DFT results

With r2SCAN+rVV10, we obtain for an unsupported 6-cation-layer ZrO2 (100) slab cleaved from the monoclinic P21/c phase (2x1 slab supercell without adsorbates) (remark: not checked against measurements) a surface excess stress parallel to the cell edge of length 10.47 Å (positive values indicate tension) of 0.70 N/m, a surface stress ⊥ 10.47 Å cell edge (+ tensile, − compressive) of -0.63 N/m and a magnitude of the surface stress fxy (x along the 10.47 Å cell edge) of 0.00 N/m. With rev-vdW-DF2, we obtain for *CH3N → *CH2N + *H over Mo(321) a length of the breaking C-H bond in the transition state of 1.59 Å, a magnitude of the imaginary frequency at the transition state in the rigid-slab approximation of 947 cm-1, a net adsorbate charge at the transition state from Bader analysis of -1.04 e and a ZPVE correction to the forward barrier height of -0.14 eV. Calculations on the O_i defect in rocksalt TiN in #225 (in the most stable geometry along its diffusion pathway) with DFT (PBEsol) (remark: not checked against measurements) yield an Ω_rel of 11.2 Å3. Calculations on Na on Ga's site in zinc-blende GaAs in F-43m (charge -2, no free-carrier scattering, 1e20 defects/cm³) with PBEsol (partly with r2SCAN force constants) + T-matrix and Boltzmann transport (remark: the same calculation in r2SCAN missed its lab check on dopants that give free carriers; the defect's scattering is probably a little low; rough, as an atom is too loosely held to be harmonic) yield a reduction in lattice thermal conductivity at 300 K of 56 % and a Δ(1/κ) at 300 K of 36 m K/kW. Calculations on *CH3CH2CH2CH → *CH3CH2CH2C + *H on theta-CuAl2(001) (Al-terminated) with optB88-vdW//rev-vdW-DF2 (remark: the same calculation in rev-vdW-DF2 missed its lab check; the surface itself rearranges) yield an activation energy from the adsorbed reactant of 1.35 eV. Calculations on the gas-phase dissociation SnMe3(acac)⁻ → SnMe2(acac)⁻ (rearranged) + CH3 (acac: acetylacetonato) with ωB97M-V//ωB97X-D3(BJ) (remark: not checked against measurements) yield a reaction energy for dissociation at 0 K of 0.83 eV. Calculations on a Ga atom (bonded to 4 O at 1.80 to 1.84 Å) in amorphous form of Ga2O3 (no defects, quench #4) with LAK on r2SCAN geometries (remark: such values missed their lab check; a learned potential made the glass) yield a ⁷¹Ga quadrupolar coupling constant C_Q of 13.8 MHz. With optB88-vdW//rev-vdW-DF2, we obtain for IrO(hfac)(a) → IrO(a) + hfac(a) on the iridium (211) surface (hfac: hexafluoroacetylacetonate) (remark: this method puts whole depositions too far uphill) a reaction energy relative to isolated adsorbed species, without coadsorbate interactions of -0.68 eV. With r2SCAN+rVV10, we obtain for a single Ru atom adsorbed on Ta(110) (remark: this method missed its lab check on metal adatoms) an Ead, free-atom reference (negative for exothermic adsorption) of -6.925 eV. Calculations on hydrogen interstitial (H_i) in a-In-Ga-Zn-O with In:Ga:Zn = 1:1:4 (average over O sites having 4 Zn–O bonds) with r2SCAN meta-GGA (remark: a learned potential made the glass; not checked against measurements) yield a site energy relative to the O-site mean in charge state +1 of -0.06 eV. With RPBE//rev-vdW-DF2, we obtain for the reaction CH3NC(CH3)NC* → CH2NC(CH3)NC* + H* on Rh(111) (remark: not checked against measurements) a reaction energy relative to isolated adsorbed species, without coadsorbate interactions of -0.02 eV. With harmonic transition-state theory on RPBE//rev-vdW-DF2, we obtain for the reaction CH3CHCHC* → CH2CHCHC* + H* on Al/Ni-terminated NiAl(110) a log10 k_fwd (s⁻¹) at 200 °C of 4.5, a log10 k_fwd (s⁻¹) at 300 °C of 6.0, a log10 k_fwd (s⁻¹) at 400 °C of 7.1 and a log10(k_rev/s⁻¹) at 300 °C, per site at unit coverages of 6.7. Calculations on the band of the N-H stretch of NH bonded to two Si (the higher in wavenumber of 2 such; one mode per cell) at the reacting site after the step N-H* + Hf(OMe)4 → N-Hf(OMe)3* + MeOH on (0001) surface of β-Si3N4 bearing 6.0 NH2 and 6.0 NH per square nanometer (cell area 1.5 nm²) with rev-vdW-DF2 (remark: not checked against measurements; the product may have lower forms) yield an absolute IR intensity A per cell (E-field perpendicular to the surface) of 2.4 km/mol. With HSE06-D3(BJ)//r2SCAN+rVV10, we obtain for the reaction Hf(C2H5)3* + Cl* + C2H6(g) → Hf(C2H5)4* + HCl(g) at a top Hf atom (originally bonded to 4 O and 3 Cl) on surface-chlorinated monoclinic HfO2(-111) (Cl coverage: 9.2 atoms/nm²) (1.31 nm² surface cell) (remark: not checked against measurements; includes the strain of a crowded layer; may include a rearrangement of the surface) a reaction energy of the ligand's uptake of 2.61 eV. Calculations on the gas-phase abstraction Ru(PhEt)(chd) + CH3 → Ru(cyclo[C(CH2CH2)CHCHCHCHCH])(chd) + CH4 (PhEt: ethylbenzene, chd: 1,3-cyclohexadiene) with ωB97M-V//ωB97X-D3(BJ) (remark: this method missed its lab check on activation energies) yield a H(TS) − H(separated reactants) at 298 K on the doublet (S = 1/2) surface of 54.7 kJ mol⁻¹. With r2SCAN+rVV10, we obtain for the reaction [C2H3O2]* + MoCl5 → Cl* + [C2H3O2]MoCl4* at a full inhibitor layer of acetic acid (bound by AcOH → C2H3O2* + ½ H2; 7.2 per nm²), less one molecule per cell, on bare Pt(111) (1.67 nm² cell) (remark: not checked against measurements; the adsorbed precursor is ionized, so this holds only at about one per cell) an energy barrier with respect to the adsorbed state of 1.16 eV. Calculations on an unsupported 1.48-nm-thick nanosheet with (110) faces, made of AlRu in #221 (thickness 7 ML, temperature 300 K, current direction [001], resolved by atomic-sphere weights) with r2SCAN meta-GGA (remark: magnetic here, unlike the bulk, perhaps spuriously; functionals differ widely on its moments) yield a relative contribution of atomic layer 1 from the top (aluminum and ruthenium) to the ballistic conductance of 14.8 %, a relative contribution of atomic layer 2 from the top (aluminum and ruthenium) to the ballistic conductance of 14.0 %, a relative contribution of atomic layer 3 from the top (aluminum and ruthenium) to the ballistic conductance of 13.9 % and a relative contribution of atomic layer 4 from the top (aluminum and ruthenium) to the ballistic conductance of 14.7 %. With r2SCAN meta-GGA, we obtain for layered hexagonal AlN co-doped with 4.17 cat% Zn and 4.17 cat% Si, held flat (fully relaxed, single Al44Zn2Si2N48 SQS) (remark: not checked against measurements) an energy above the wurtzite phase of 259.2 meV per formula unit. With r2SCAN meta-GGA, we obtain for the Σ3 (331)/(5 5 11)[1-10] asymmetric tilt grain boundary in diamond-cubic Si a r_max of interstitial sites (site centre to nearest nucleus) of 2.60 Å. With DLPNO-CCSD(T)/CBS//B3LYP-D4 plus ωB97M-V/SMD solvation, we obtain for the aqueous SiF3-CH2SiH3 + HF2⁻ reaction (Si-C bond broken, SiC or SiCO cluster model) (with 3 extra explicit water molecules and 1 M etchant, via an associative route) (remark: this method missed its lab check) a Gibbs energy of activation at 25 °C taken as the largest increase from the reactants or any preceding minimum of 119.0 kJ mol⁻¹ and a log10 of the Eyring rate constant per bond (s⁻¹) at 25 °C and 1 M etchant of -8.0. With transition-state theory on RPBE//r2SCAN+rVV10, we obtain for the etch step (*O)Si(CH3)3 + HF(g) → (*O)SiF(CH3)2 + CH4(g) (HF replacing CH3) on TMS-capped α-cristobalite SiO2(101) (2.4 OTMS/nm², 2.4 OH/nm²) (1.63 nm² surface cell) (remark: r2SCAN+rVV10 missed its lab check on barriers) a log10 of the reaction rate per free site (s⁻¹) from the gas at 1 Torr and 25 °C of -25.2, a log10 of the reaction rate per free site (s⁻¹) from the gas at 1 Torr and 250 °C of -13.4 and a log10 of the reaction rate per free site (s⁻¹) from the gas at 1 Torr and 600 °C of -7.0. Calculations on the (V_Si–V_O) defect complex in HfSiO4 in #141 (charge -3, spin 1/2, about Cs symmetry, nucleus: Si with 4 O at 1.63 Å, 2.93 Å from the atom with the most spin) with HSE06 hybrid DFT (remark: the isotropic part lacks core polarization) yield a ²⁹Si HFC Axx (principal value of smallest magnitude) of -46.8 MHz, a ²⁹Si hyperfine parameter A2 (principal values ordered by magnitude) of -47.2 MHz and a ²⁹Si A-tensor eigenvalue of greatest magnitude of -49.6 MHz. Calculations on Ru3YB2 in #191 (cell and coordinates from the r²SCAN meta-GGA) with DFT (PBEsol) yield an average Fermi velocity of 4.52 ×10⁵ m/s. With RPBE on rescaled r2SCAN geometries, we obtain for a freestanding nanowire (growth direction [110], diameter 2.04 nm) of Ag in #225 (55 atoms in one repeat length) (remark: this method missed its lab check on elements' work functions) an electron work function of 4.06 eV. Calculations on an O vacancy with added N near the interface of amorphous Al2O3 on amorphous In3GaZn2O8 (2.6 Å into the amorphous In3GaZn2O8 from interface 1) with r2SCAN meta-GGA (remark: one site in one model; a metastable level in HSE06; the glass itself may hold the carrier; includes a wider rearrangement of the stack; the same calculation in HSE06 missed its lab check) yield an E(+2/+1) − EV, with EV of amorphous In3GaZn2O8 of 1.18 eV and an E(0/-1) − EV, with EV of amorphous In3GaZn2O8 of 0.78 eV. Calculations on the abstraction reaction CuCl(g) + SiH3(g) → Cu(g) + SiH3Cl(g) with CCSD(T)//ωB97X-D3(BJ) (remark: the same calculation in ωB97M-V missed its lab check on activation energies; its basis overbinds saddles with such heavy atoms, so the barrier is probably too low) yield a H(TS) − H(separated reactants) at 298 K on the doublet (S = 1/2) surface of -60.3 kJ mol⁻¹. Calculations on V_O with 2 N substituting for 2 adjacent O, near the amorphous HfO2/amorphous InGa3Zn2O8 interface (at a depth of 0.7 Å in amorphous InGa3Zn2O8 from interface 1) with HISS (remark: one site in one model; a metastable level in HSE06; the glass itself may hold the carrier; the defect moves or rebonds away from this site; includes a wider rearrangement of the stack; the same calculation in HSE06 missed its lab check) yield an E(+2/+1) − EV, with EV of amorphous InGa3Zn2O8 of 3.07 eV. With transition-state theory on PBEsol with r2SCAN+rVV10's prefactor, we obtain for the titanium adatom on graphene (remark: the same calculation in r2SCAN+rVV10 missed its lab check on barriers) an adatom hop rate per path along the easy diffusion direction at 25 °C of 300 s⁻¹, an adatom hop rate per path along the easy diffusion direction at 100 °C of 41000 s⁻¹, an adatom hop rate per path along the easy diffusion direction at 250 °C of 1.1e+07 s⁻¹ and an adatom hop rate per path along the easy diffusion direction at 400 °C of 2.6e+08 s⁻¹. With scalar-relativistic CCSD(T), we obtain for a neutral Be atom interacting with a neutral Ar atom in vacuum (lowest-energy electronic solution found, vs. two non-interacting atoms) (remark: not checked against measurements) an interatomic potential energy U(r) at r = 0.07 Å of 9334.6 eV, an interatomic potential energy U(r) at r = 0.1 Å of 5550.6 eV, an interatomic potential energy U(r) at r = 0.125 Å of 3917.4 eV, an interatomic potential energy U(r) at r = 0.15 Å of 2913.1 eV, an interatomic potential energy U(r) at r = 0.2 Å of 1787.6 eV and an interatomic potential energy U(r) at r = 0.25 Å of 1182.8 eV. Calculations on a neutral Mo atom interacting with a neutral Au atom in vacuum (lowest-energy electronic solution found, vs. two non-interacting atoms) with scalar-relativistic LDA (remark: not checked against measurements) yield an interatomic potential energy U(r) at r = 1.4 Å of 39.45 eV, an interatomic potential energy U(r) at r = 1.5 Å of 24.68 eV, an interatomic potential energy U(r) at r = 1.6 Å of 14.82 eV, an interatomic potential energy U(r) at r = 1.8 Å of 3.950 eV, an interatomic potential energy U(r) at r = 2 Å of -0.675 eV and an interatomic potential energy U(r) at r = 2.2 Å of -2.479 eV. Calculations on (1-ethyl-1,4-cyclohexadiene)(ethylbenzene)ruthenium adsorbed on a full inhibitor layer of trimethoxy(propyl)silane (bound by Si(nPr)(OMe)3 → SiC6H15O3* + ½ H2; 1.9 per nm²), less one molecule per cell, on bare Ru(0001) surface (1.57 nm² supercell) with transition-state theory on rev-vdW-DF2//r2SCAN+rVV10 (remark: not checked against measurements; with estimated vibrations) yield an Arrhenius E_des for intact molecular desorption at 250 °C of 1.44 eV, a decadic logarithm of the molecular desorption rate constant in s⁻¹ at 150 °C of 1.4, a decadic logarithm of the molecular desorption rate constant in s⁻¹ at 250 °C of 4.7 and a decadic logarithm of the molecular desorption rate constant in s⁻¹ at 350 °C of 6.9. Calculations on an In atom (with a share of the trapped electrons; neighbours O at 2.16, 2.23 and 2.25 Å; nearest metal Zn at 2.83 Å; 2.78 Å from the defect) at interstitial H (charge -1; as a hydroxyl; nearest metals Zn at 2.4 Å, Ga at 2.5 Å, Zn at 2.6 Å, In at 2.8 Å and In at 3.0 Å) in amorphous In-Ga-Zn oxide (In:Ga:Zn = 5:1:6) with r2SCAN meta-GGA (remark: not checked against measurements; a learned potential made the glass; it may ionize in a larger cell; metals trap two of the electrons, and in HSE06 such forms are almost never as stable as charge +1; without the cell's charged background, about 0.2 eV higher per unit of positive charge; with the core hole its sign may differ) yield an In 1s binding energy shift without final-state effects, relative to the In average in the defect-free film of 0.21 eV and an In 1s BE shift (initial state only, same atom, defective minus pristine) of -0.38 eV.